First-principles data

r2SCAN+D3(BJ)-ATM gives KRbF₄ (space group Cmmm) (remark: doubtful: the cell and its end members may not have kept one structure) an energy of mixing ΔE_mix (reference states: RbF₂ and KF₂, both in space group I4/mmm) of 8.488 meV/atom.